First-principles data

amorphous indium gallium zinc oxide with an atomic ratio of In:Ga:Zn = 1:3:6, O atom (bonded to 1 Ga and 3 Zn; 3.77 Å from the defect) at an O vacancy holding one H (charge +1; as H on metal; the missing O was bonded to 1 Ga and 3 Zn; nearest metals Zn at 1.6 Å, Ga at 2.3 Å, Zn at 2.5 Å, Ga at 3.0 Å and Zn at 3.2 Å); HSE06 on r2SCAN geometries (remark: such values missed their lab check; a learned potential made the glass); C_Q (e²qQ/h) of ¹⁷O: -3.26 MHz
amorphous indium gallium zinc oxide with an atomic ratio of In:Ga:Zn = 2:1:3, O atom (bonded to 2 In and 1 Ga at 1.89 to 2.19 Å), non-defective cell, melt-quench realization 6; DFT (r2SCAN) (remark: such values missed their lab check; a learned potential made the glass); C_Q (e²qQ/h) of ¹⁷O: 5.47 MHz; quadrupolar asymmetry parameter ηQ: 0.35
amorphous gallium zinc oxide with an atomic Ga:Zn ratio of 1:1, O atom (bonded to 1 Ga and 2 Zn; 2.98 Å from the defect) at an O vacancy with one H 2.2 Å away (charge -1; as H on metal; the missing O was bonded to 1 Ga and 3 Zn; the metals nearest to the vacant site are Zn at 1.5 Å, Zn at 1.9 Å, Zn at 2.1 Å, Ga at 2.3 Å and Ga at 3.4 Å); DFT (r2SCAN) (remark: such values missed their lab check; a learned potential made the glass; the structure isn't a minimum in HSE06; metals trap two of the electrons); C_Q (e²qQ/h) of ¹⁷O: 4.63 MHz; quadrupolar asymmetry parameter ηQ: 0.54
amorphous indium gallium zinc oxide with an atomic ratio of In:Ga:Zn = 2:3:1, O atom (bonded to 1 In and 2 Ga; 3.19 Å from the defect) at interstitial H (charge +1; as a hydroxyl; nearest metals Ga at 2.5 Å, In at 2.6 Å, In at 2.8 Å, In at 2.8 Å and In at 3.1 Å); DFT (r2SCAN) (remark: such values missed their lab check; a learned potential made the glass); C_Q (e²qQ/h) of ¹⁷O: 4.95 MHz; quadrupolar asymmetry parameter ηQ: 0.54
amorphous gallium zinc oxide with an atomic Ga:Zn ratio of 2:1, O atom (bonded to 2 Ga and 1 Zn; 3.51 Å from the defect) at interstitial H (charge +1; as a hydroxyl; nearest metals Ga at 2.4 Å, Ga at 2.6 Å, Zn at 2.6 Å, Ga at 2.6 Å and Zn at 3.2 Å); LAK on r2SCAN geometries (remark: such values missed their lab check; a learned potential made the glass); C_Q (e²qQ/h) of ¹⁷O: 3.10 MHz
amorphous indium zinc oxide with an atomic In:Zn ratio of 1:2, O atom (bonded to 2 In and 2 Zn; 3.92 Å from the defect) at interstitial H (charge -1; as H on metal; nearest metals Zn at 1.7 Å, Zn at 1.8 Å, In at 2.9 Å, Zn at 3.0 Å and Zn at 3.2 Å); HSE06 on r2SCAN geometries (remark: such values missed their lab check; a learned potential made the glass; usually not the lowest form at this charge); C_Q (e²qQ/h) of ¹⁷O: -2.99 MHz
amorphous indium zinc oxide with an atomic In:Zn ratio of 1:1, O atom (bonded to 1 In and 3 Zn; 3.33 Å from the defect) at interstitial H (charge -1; as a hydroxyl; nearest metals Zn at 2.5 Å, Zn at 2.6 Å, Zn at 2.7 Å, In at 2.9 Å and Zn at 3.2 Å); LAK on r2SCAN geometries (remark: such values missed their lab check; a learned potential made the glass; it may ionize in a larger cell; metals trap two of the electrons, and in HSE06 such forms are almost never as stable as charge +1); C_Q (e²qQ/h) of ¹⁷O: -1.55 MHz
amorphous indium gallium oxide with an atomic In:Ga ratio of 3:1, O atom (bonded to 2 In and 1 Ga; 2.99 Å from the defect) at interstitial H (charge -1; as H on metal; nearest metals In at 1.9 Å, In at 1.9 Å, In at 2.4 Å, In at 3.1 Å and In at 3.2 Å); LAK on r2SCAN geometries (remark: such values missed their lab check; a learned potential made the glass; usually not the lowest form at this charge); C_Q (e²qQ/h) of ¹⁷O: 5.29 MHz
amorphous indium gallium zinc oxide with an atomic ratio of In:Ga:Zn = 3:2:1, O atom (bonded to 2 In and 1 Ga at 1.85 to 2.19 Å), non-defective cell, melt-quench realization 3; DFT (r2SCAN) (remark: such values missed their lab check; a learned potential made the glass); C_Q (e²qQ/h) of ¹⁷O: 3.36 MHz; quadrupolar asymmetry parameter ηQ: 0.56
amorphous In-Zn oxide (In:Zn = 5:1), O atom (bonded to 4 In; 3.35 Å from the defect) at interstitial H (charge -1; as H on metal; nearest metals In at 1.9 Å, In at 1.9 Å, In at 3.2 Å, In at 3.2 Å and In at 3.5 Å); LAK on r2SCAN geometries (remark: such values missed their lab check; a learned potential made the glass; usually not the lowest form at this charge; includes a lasting rearrangement of the glass); C_Q (e²qQ/h) of ¹⁷O: 3.79 MHz
amorphous In-Ga-Zn oxide (In:Ga:Zn = 1:2:1), O atom (bonded to 1 In and 2 Ga at 1.82 to 2.15 Å), defect-free, quenched sample 7; HSE06 on r2SCAN geometries (remark: such values missed their lab check; a learned potential made the glass); C_Q (e²qQ/h) of ¹⁷O: 6.59 MHz
amorphous In-Ga-Zn oxide (In:Ga:Zn = 1:1:4), O atom (bonded to 1 In and 3 Zn at 1.95 to 2.13 Å), defect-free, quenched sample 6; HSE06 on r2SCAN geometries (remark: such values missed their lab check; a learned potential made the glass); C_Q (e²qQ/h) of ¹⁷O: -3.64 MHz
amorphous indium gallium oxide with an atomic In:Ga ratio of 1:2, O atom (bonded to 2 In and 1 Ga; 2.63 Å from the defect) at interstitial H (charge -1; as H on metal; nearest metals Ga at 1.8 Å, In at 2.0 Å, In at 2.1 Å, Ga at 3.0 Å and Ga at 3.6 Å); LAK on r2SCAN geometries (remark: such values missed their lab check; a learned potential made the glass; usually not the lowest form at this charge); C_Q (e²qQ/h) of ¹⁷O: 5.58 MHz
amorphous indium gallium oxide with an atomic In:Ga ratio of 2:1, O atom (bonded to 2 In and 1 Ga at 1.87 to 2.21 Å), non-defective cell, melt-quench realization 4; DFT (r2SCAN) (remark: such values missed their lab check; a learned potential made the glass); C_Q (e²qQ/h) of ¹⁷O: 2.98 MHz; quadrupolar asymmetry parameter ηQ: 0.61
amorphous Ga2O3, O atom (bonded to 3 Ga at 1.83 to 1.89 Å), defect-free, quenched sample 7; DFT (r2SCAN) (remark: such values missed their lab check; a learned potential made the glass); C_Q (e²qQ/h) of ¹⁷O: 4.89 MHz; quadrupolar asymmetry parameter ηQ: 0.46
amorphous gallium zinc oxide with an atomic Ga:Zn ratio of 1:5, O atom (bonded to 1 Ga and 3 Zn; 3.11 Å from the defect) at an O vacancy holding one H (charge -1; as H on metal; the missing O was bonded to 1 Ga and 2 Zn; nearest metals Ga at 1.5 Å, Zn at 1.5 Å, Zn at 1.9 Å, Zn at 3.1 Å and Zn at 3.2 Å); LAK on r2SCAN geometries (remark: such values missed their lab check; a learned potential made the glass; it may ionize in a larger cell; metals trap two of the electrons, and in HSE06 such forms are almost never as stable as charge +1); C_Q (e²qQ/h) of ¹⁷O: 1.96 MHz
amorphous indium zinc oxide with an atomic In:Zn ratio of 2:1, O atom (bonded to 3 In and 1 Zn at 2.08 to 2.36 Å), non-defective cell, melt-quench realization 5; HSE06 on r2SCAN geometries (remark: such values missed their lab check; a learned potential made the glass); C_Q (e²qQ/h) of ¹⁷O: 3.43 MHz
amorphous indium gallium zinc oxide with an atomic ratio of In:Ga:Zn = 2:1:2, O atom (bonded to 2 In and 1 Zn; 2.94 Å from the defect) at an O vacancy (charge +2; the missing O was bonded to 1 In, 1 Ga and 2 Zn; nearest metals Ga at 2.1 Å, Zn at 2.4 Å, In at 2.6 Å, Zn at 2.8 Å and In at 3.1 Å); DFT (r2SCAN) (remark: such values missed their lab check; a learned potential made the glass; includes a lasting rearrangement of the glass); C_Q (e²qQ/h) of ¹⁷O: 4.89 MHz; quadrupolar asymmetry parameter ηQ: 0.27
amorphous indium gallium oxide with an atomic In:Ga ratio of 1:5, O atom (bonded to 1 In and 2 Ga; to 1 In and 3 Ga without the defect; 3.29 Å from the defect) at an O vacancy (charge 0; the missing O was bonded to 3 Ga; nearest metals Ga at 1.9 Å, Ga at 2.2 Å, Ga at 2.4 Å, Ga at 2.6 Å and Ga at 3.9 Å); DFT (r2SCAN) (remark: such values missed their lab check; a learned potential made the glass); C_Q (e²qQ/h) of ¹⁷O: 3.68 MHz; quadrupolar asymmetry parameter ηQ: 0.72
non-crystalline InGaZnO4, O atom (bonded to 2 In, 1 Ga and 1 Zn; 2.94 Å from the defect) at an O vacancy with one H 2.3 Å away (charge -1; as H on metal; the missing O was bonded to 3 In and 1 Ga; the metals nearest to the vacant site are In at 1.9 Å, In at 1.9 Å, Ga at 2.1 Å, In at 2.6 Å and Ga at 3.6 Å); DFT (r2SCAN) (remark: such values missed their lab check; a learned potential made the glass; it may ionize in a larger cell; metals trap two of the electrons, and in HSE06 such forms are almost never as stable as charge +1); C_Q (e²qQ/h) of ¹⁷O: 3.63 MHz; quadrupolar asymmetry parameter ηQ: 0.84
amorphous In-Ga-Zn oxide (In:Ga:Zn = 1:4:1), O atom (bonded to 3 Ga and 1 Zn at 1.90 to 2.10 Å), defect-free, quenched sample 8; DFT (r2SCAN) (remark: such values missed their lab check; a learned potential made the glass; the sign means little, as η is near 1); C_Q (e²qQ/h) of ¹⁷O: -3.13 MHz; quadrupolar asymmetry parameter ηQ: 0.92
amorphous In-Ga oxide (In:Ga = 1:1), O atom (bonded to 2 In and 1 Ga; 2.91 Å from the defect) at interstitial H (charge +1; as a hydroxyl; nearest metals In at 2.6 Å, In at 2.6 Å, In at 3.0 Å, In at 3.4 Å and In at 3.4 Å); LAK on r2SCAN geometries (remark: such values missed their lab check; a learned potential made the glass); C_Q (e²qQ/h) of ¹⁷O: 3.88 MHz
amorphous indium gallium zinc oxide with an atomic ratio of In:Ga:Zn = 10:1:1, O atom (bonded to 3 In and 1 Zn; 2.88 Å from the defect) at an O vacancy with one H 2.5 Å away (charge -1; as H on metal; the missing O was bonded to 3 In and 1 Ga; the metals nearest to the vacant site are Ga at 1.6 Å, In at 2.1 Å, In at 2.2 Å, In at 2.4 Å and In at 3.6 Å); HSE06 on r2SCAN geometries (remark: such values missed their lab check; a learned potential made the glass; the structure isn't a minimum in HSE06; metals trap two of the electrons, and in HSE06 such forms are almost never as stable as charge +1); C_Q (e²qQ/h) of ¹⁷O: -3.10 MHz
amorphous In-Zn oxide (In:Zn = 1:3), O atom (bonded to 1 In and 3 Zn; 2.94 Å from the defect) at an O vacancy with one H 3.4 Å away (charge -1; as H on metal; the missing O was bonded to 3 In and 1 Zn; the metals nearest to the vacant site are In at 1.7 Å, Zn at 2.0 Å, Zn at 2.2 Å, Zn at 2.7 Å and Zn at 3.0 Å); HSE06 on r2SCAN geometries (remark: such values missed their lab check; a learned potential made the glass; it may ionize in a larger cell; metals trap two of the electrons, and in HSE06 such forms are almost never as stable as charge +1); C_Q (e²qQ/h) of ¹⁷O: 4.23 MHz
amorphous indium gallium zinc oxide with an atomic ratio of In:Ga:Zn = 5:1:3, O atom (bonded to 3 In and 1 Zn; 2.94 Å from the defect) at an O vacancy holding one H (charge +1; as H on metal; the missing O was bonded to 2 In and 2 Zn; nearest metals Zn at 1.8 Å, In at 2.2 Å, In at 2.2 Å, Zn at 2.9 Å and Zn at 3.5 Å); HSE06 on r2SCAN geometries (remark: such values missed their lab check; a learned potential made the glass); C_Q (e²qQ/h) of ¹⁷O: 2.82 MHz
amorphous In-Ga-Zn oxide (In:Ga:Zn = 1:1:2), O atom (bonded to 2 In and 1 Ga; 3.50 Å from the defect) at an O vacancy holding one H (charge +1; as H on metal; the missing O was bonded to 1 In, 1 Ga and 2 Zn; nearest metals Ga at 1.8 Å, Zn at 2.2 Å, In at 2.5 Å, Zn at 2.9 Å and Ga at 3.2 Å); LAK on r2SCAN geometries (remark: such values missed their lab check; a learned potential made the glass); C_Q (e²qQ/h) of ¹⁷O: 3.34 MHz
amorphous indium gallium zinc oxide with an atomic ratio of In:Ga:Zn = 4:2:3, O atom (bonded to 2 In and 1 Ga; 3.23 Å from the defect) at an O vacancy holding one H (charge -1; as H on metal; the missing O was bonded to 3 In and 1 Zn; nearest metals In at 2.0 Å, In at 2.0 Å, Zn at 2.3 Å, In at 2.7 Å and Zn at 3.2 Å); DFT (r2SCAN) (remark: such values missed their lab check; a learned potential made the glass; it may ionize in a larger cell; metals trap two of the electrons, and in HSE06 such forms are almost never as stable as charge +1); C_Q (e²qQ/h) of ¹⁷O: 4.37 MHz; quadrupolar asymmetry parameter ηQ: 0.46
amorphous indium gallium zinc oxide with an atomic ratio of In:Ga:Zn = 3:1:1, O atom (bonded to 3 In and 1 Zn; 3.40 Å from the defect) at an O vacancy with one H 4.0 Å away (charge -1; as H on metal; the missing O was bonded to 2 In and 2 Zn; the metals nearest to the vacant site are Ga at 1.6 Å, In at 1.6 Å, Zn at 2.1 Å, Ga at 3.2 Å and Zn at 3.4 Å); HSE06 on r2SCAN geometries (remark: such values missed their lab check; a learned potential made the glass; it may ionize in a larger cell; metals trap two of the electrons, and in HSE06 such forms are almost never as stable as charge +1); C_Q (e²qQ/h) of ¹⁷O: -1.89 MHz
amorphous Ga-Zn oxide (Ga:Zn = 5:1), O atom (bonded to 3 Ga; 3.36 Å from the defect) at interstitial H (charge -1; as a hydroxyl; nearest metals Ga at 2.3 Å, Ga at 2.6 Å, Ga at 2.7 Å, Zn at 3.0 Å and Ga at 3.2 Å); HSE06 on r2SCAN geometries (remark: such values missed their lab check; a learned potential made the glass; metals trap two of the electrons; includes a lasting rearrangement of the glass; the sign means little, as η is near 1); C_Q (e²qQ/h) of ¹⁷O: -4.34 MHz
amorphous indium gallium zinc oxide with an atomic ratio of In:Ga:Zn = 2:1:1, O atom (bonded to 3 In and 1 Zn at 1.87 to 2.42 Å), non-defective cell, melt-quench realization 8; DFT (r2SCAN) (remark: such values missed their lab check; a learned potential made the glass); C_Q (e²qQ/h) of ¹⁷O: 2.44 MHz; quadrupolar asymmetry parameter ηQ: 0.17